Simulation summary

| compound | symmetry | functional | remark | formation energy per atom [eV atom⁻¹] | experiment |
|---|---|---|---|---|---|
| lead hafnium titanium oxide Pb2HfTiO6 | #123 | r2SCAN | - | -2.68 | - |
| BGaInSb3 | #8 | PBE | - | 0.21 | - |
| Bi2Ge3Se3Te3 | #12 | optB88-vdW | doubtful: it includes the strain energy of another functional's geometry | -0.16 | - |
| Pt-Ni-Cu compound Pt2Ni3Cu5 | #12 | PBE | - | -0.09 | - |
| manganese oxide MnO2 | #225 | PBE | - | -1.24 | MnO2 (pyrolusite, P42/mnm): formation enthalpy -520.9 kJ/mol (298 K) |
| C2SiW | #156 | LAK | doubtful: it includes the strain energy of another functional's geometry | 0.24 | - |
| hafnium tungsten oxide HfWO5 | #107 | LDA | doubtful: it includes the strain energy of another functional's geometry | -2.89 | - |
| HgN2Si | #187 | LDA | - | 0.60 | - |
| sodium tantalum niobium oxide Na2TaNbO6 | #6 | SCAN | doubtful: it includes the strain energy of another functional's geometry | -2.77 | - |
| Ta2Si3C3Sn2 | R3m | LDA | - | 0.42 | - |
| GeSn3S5Se3 | Pm | optB88-vdW | - | -0.35 | - |
| In4AsSb3 | Cmmm | r2SCAN | - | 0.13 | - |